When Ta<sub>3</sub>Fe<sub>3</sub>Ni<sub>3</sub>Al<sub>2</sub>Ga (space group Imm2) is calculated with optB86b-vdW (remark: doubtful: it includes the strain energy of another functional's geometry), the enthalpy of mixing ΔH<sub>mix</sub> from the F-43m end members TaFeNiAl and TaFeNiGa is -0.429 meV/atom.